DFT results

| Formula | Space group | System | Theory | Result |
|---|---|---|---|---|
| Al2YSc2N5 | R3m, #160 | -1.5% isotropic strain within the (0001) plane | DFT (PBEsol) | lowest zone-center optical phonon frequency (negative if imaginary) 113.3 1/cm |
| Zr3S4Te2 | P-3m1, #164 | - | rVV10 | lowest zone-center optical phonon frequency (negative if imaginary) 19.19 1/cm |
| ZnSr2Mg | P4/mmm, #123 | - | DFT (PBEsol) | lowest zone-center optical phonon frequency (negative if imaginary) 79.64 1/cm; ab-plane electron-phonon resistivity at 300 K 27.90 μΩ-cm; phonon contribution to the c-axis resistivity at 300 K 36.22 μΩ-cm; EPC constant λ 0.351; 300 K electron mean free path 6.471 nm |
| InAlSi2S6 | Cm, #8 | +2.4% uniaxial deformation along [100], cell otherwise fixed | HSE06+D3(BJ) | lowest zone-center optical phonon frequency (negative if imaginary) 66.16 1/cm |
| ZnIn4Sb4S | R3m | - | PET-OMat-S (machine-learned potential) | lowest zone-center optical phonon frequency (negative if imaginary) -35.28 1/cm |
| Y2Mn2CSi2 | C2/m | at 1.5 GPa | PET-OMat-S (machine-learned potential) | lowest zone-center optical phonon frequency (negative if imaginary) 136.7 1/cm |
| Sc2SiTe | R-3m, #166 | - | r2SCAN meta-GGA | lowest zone-center optical phonon frequency (negative if imaginary) 134.4 1/cm |
| indium(II) telluride | R3m, #160 | -4.5% equibiaxial strain in (0001), other strain components zero | r²SCAN+D3(BJ) | lowest zone-center optical phonon frequency (negative if imaginary) 34.88 1/cm |
| Ni8Co | I4/mmm, #139 | - | EAM (force field) | lowest zone-center optical phonon frequency (negative if imaginary) 175.9 1/cm |
| Sc7ZrAs4 | I-42m, #121 | - | PET-OMat-S (machine-learned potential) | lowest zone-center optical phonon frequency (negative if imaginary) 86.78 1/cm |
| Ni2CaSi | R-3m, #166 | - | DFT (PBEsol) | lowest zone-center optical phonon frequency (negative if imaginary) 114.6 1/cm; ab-plane electron-phonon resistivity at 300 K 6.708 μΩ-cm; phonon contribution to the c-axis resistivity at 300 K 55.70 μΩ-cm; EPC constant λ 0.320; 300 K electron mean free path 10.45 nm |
| GaPtTi | P6_3/mmc, #194 | - | optB88-vdW | lowest zone-center optical phonon frequency (negative if imaginary) 86.01 1/cm |